DFT results

| crystal | symmetry | method | remark | highest Γ-point phonon frequency [1/cm] |
|---|---|---|---|---|
| Bi2LiLa | P4/nmm, tetragonal | HSE06 | without LO-TO splitting | 353 |